Calculated properties

Task: estimate the r2SCAN result for monoclinic ordered BeGeP$_{1.5}$Sb$_{0.5}$ [C2].
Answer: mean distance from Be to its 4 nearest neighbours 2.247 Å